Simulation summary

Crystal	Space group	Case	Theory	Remark	Relaxed work of separation (both faces together, for the lowest structure found in r2SCAN) [J/m²]
TaAl3	I4/mmm	cleavage on the (110) plane, D022 structure, with a stepped cut in a cell of 5.42 × 8.50 Å	r²SCAN	not checked against measurements	4.07